DFT results

[GGA-PBEsol] ordered NbAs0.125P0.875 (Cmm2, No. 35), As_{P}^{0} defect (site 4 of 4), 32-atom host supercell, chemical potentials taken from the elemental phases: formation enthalpy = 0.70 eV
[GGA-PBEsol] BaMg6Ga4 intermetallic (P-6m2, No. 187), v_{Ga}^{0} defect (8-fold site), 33-atom host supercell, chemical potentials taken from the elemental phases: formation enthalpy = 1.12 eV